DFT results

## Ta at the Σ17 (530)[001] symmetric tilt boundary in bcc Mo, 1 solute atom per 0.87 nm²
r2SCAN results
remark: this method missed its lab check
min E_seg vs. substitutional solute in bulk Mo (E_seg < 0: segregation favored): -0.10 eV